Na3Cl2Br [I4/mmm] by r²SCAN → cell volume per atom 23 A^3/atom
PbTlBr3 [Pnma] by GGA-PBE → cell volume per atom 36 A^3/atom
Sn2GeC [P-4m2] by GGA-PBEsol → cell volume per atom 22 A^3/atom
In2AlGa3N6 [P31m] by GGA-PBEsol → cell volume per atom 12 A^3/atom